First-principles data

[transition-state theory on rev-vdW-DF2//r²SCAN+rVV10] hydroxylated monoclinic ZrO2(-111), with 4.5 bridging OH per nm², reaction MoCl5 → MoCl4* + Cl* at a full inhibitor layer of acetylacetone (enol) (bound by Hacac + OH* → C5H7O2* + H2O; 3.0 per nm²), less one molecule per cell,, 1.33 nm² cell, gas at 10 Pa (remark: not checked against measurements; an unconfirmed saddle; the product can fall back, so it assumes a further step that takes 1 s; the reference layer relaxed to a lower form; with estimated vibrations): log10 of the site-normalized net reaction rate in s⁻¹ at 250 °C, with competing channels neglected = -0.2, log10 of the site-normalized net reaction rate in s⁻¹ at 400 °C, with competing channels neglected = -3.3, log10 of the site-normalized net reaction rate in s⁻¹ at 550 °C, with competing channels neglected = -5.2
[transition-state theory on r²SCAN+rVV10] bare TiN(100), reaction [C4H9S]* + WF6 → F* + [C4H9S]WF5 at a full inhibitor layer of butanethiol (bound by BuSH → C4H9S* + ½ H2; 5.6 per nm²), less one molecule per cell,, 1.78 nm² cell, gas at 10 Pa (remark: not checked against measurements; an unconfirmed saddle; other bonds change too; the reference layer relaxed to a lower form; with estimated vibrations): log10 of the site-normalized net reaction rate in s⁻¹ at 250 °C, with competing channels neglected = 2.1, log10 of the site-normalized net reaction rate in s⁻¹ at 400 °C, with competing channels neglected = 1.6, log10 of the site-normalized net reaction rate in s⁻¹ at 550 °C, with competing channels neglected = 1.2
[transition-state theory on r²SCAN+rVV10] a-Si₃N₄ surface bearing 4.3 NH₂ groups and 4.3 NH groups per nm², reaction [C2H4S2]H* + MoCl5 → [C2H4S2]MoCl4* + HCl at a full inhibitor layer of 1,2-ethanedithiol (bound by ethanedithiol + NH2* → C2H5S2* + NH3; 3.4 per nm²), less one molecule per cell,, A = 1.16 nm², P = 10 Pa (remark: not checked against measurements; its edge-sharing tetrahedra may be unusually reactive; one patch of a glass that a learned potential made; the reference layer relaxed to a lower form; the slab has a lower form; with estimated vibrations): log10 of the site-normalized net reaction rate in s⁻¹ at 250 °C, with competing channels neglected = 4.1, log10 of the site-normalized net reaction rate in s⁻¹ at 400 °C, with competing channels neglected = 3.5, log10 of the site-normalized net reaction rate in s⁻¹ at 550 °C, with competing channels neglected = 2.9
[transition-state theory on r²SCAN+rVV10] amorphous SiO2 with 4.1 OH per nm², reaction MoCl5 → MoCl4* + Cl*, 1.45 nm² cell, gas at 10 Pa (remark: this method missed its lab check on sticking probabilities; one patch of a glass that a learned potential made; the slab has a lower form; with estimated vibrations): log10 of the site-normalized net reaction rate in s⁻¹ at 150 °C, with competing channels neglected = -24.7, log10 of the site-normalized net reaction rate in s⁻¹ at 250 °C, with competing channels neglected = -20.1, log10 of the site-normalized net reaction rate in s⁻¹ at 350 °C, with competing channels neglected = -17.0, log10 of the site-normalized net reaction rate in s⁻¹ at 450 °C, with competing channels neglected = -14.7
[transition-state theory on r²SCAN+rVV10] bare Mo(110) slab, reaction [C6H6N]* + MoOCl4 → Cl* + [C6H6N]MoOCl3* at a full inhibitor layer of aniline (bound by aniline → C6H6N* + ½ H2; 2.6 per nm²), A = 1.54 nm², P = 10 Pa (remark: not checked against measurements; each molecule is taken to wait as the bound ion; the adsorbed precursor is ionized, so this holds only at about one per cell; the product can fall back, so it assumes a further step that takes 1 s; with estimated vibrations): log10 of the site-normalized net reaction rate in s⁻¹ at 250 °C, with competing channels neglected = -11.5, log10 of the site-normalized net reaction rate in s⁻¹ at 400 °C, with competing channels neglected = -9.1, log10 of the site-normalized net reaction rate in s⁻¹ at 550 °C, with competing channels neglected = -7.6
[transition-state theory on ωB97M-V//r²SCAN+rVV10] amorphous HfO2 with 6.7 OH per nm², reaction O-H* + HfCp2Me2 → O-Hf(C5H5)2Me* + CH4 (HfCp2Me2 = bis(cyclopentadienyl)dimethylhafnium), 1.19 nm² cell, gas at 10 Pa (remark: r2SCAN+rVV10 missed its lab check on sticking probabilities; one patch of a glass that a learned potential made): log10 of the site-normalized net reaction rate in s⁻¹ at 150 °C, with competing channels neglected = 0.3, log10 of the site-normalized net reaction rate in s⁻¹ at 250 °C, with competing channels neglected = 0.4, log10 of the site-normalized net reaction rate in s⁻¹ at 350 °C, with competing channels neglected = -0.1, log10 of the site-normalized net reaction rate in s⁻¹ at 450 °C, with competing channels neglected = -0.4
[transition-state theory on r²SCAN+rVV10] bare Ru(0001) slab, reaction [C4H9S]* + Hf(NMe2)4 → NMe2* + [C4H9S]Hf(NMe2)3 (Hf(NMe2)4 = tetrakis(dimethylamido)hafnium) at a full inhibitor layer of butanethiol (bound by BuSH → C4H9S* + ½ H2; 5.7 per nm²), A = 1.57 nm², P = 10 Pa (remark: not checked against measurements; a surface atom is drawn up, over an unknown barrier; an inhibitor lifts off the surface, over an unknown barrier; from a constrained structure, not a true saddle; the final products' energy is unknown; with estimated vibrations): log10 of the site-normalized net reaction rate in s⁻¹ at 150 °C, with competing channels neglected = -62.2, log10 of the site-normalized net reaction rate in s⁻¹ at 250 °C, with competing channels neglected = -51.6, log10 of the site-normalized net reaction rate in s⁻¹ at 350 °C, with competing channels neglected = -44.4
[transition-state theory on rev-vdW-DF2//r²SCAN+rVV10] Si(100)-(2×1), with one H on each dimer atom, reaction TiI4 → TiI3* + I* (opening one of the surface's Si-Si bonds), 1.18 nm² cell, gas at 10 Pa (remark: this method missed its lab check on sticking probabilities; the product can fall back, so it assumes a further step that takes 1 s; with estimated vibrations): log10 of the site-normalized net reaction rate in s⁻¹ at 150 °C, with competing channels neglected = -21.4, log10 of the site-normalized net reaction rate in s⁻¹ at 250 °C, with competing channels neglected = -20.1, log10 of the site-normalized net reaction rate in s⁻¹ at 350 °C, with competing channels neglected = -19.2, log10 of the site-normalized net reaction rate in s⁻¹ at 450 °C, with competing channels neglected = -18.5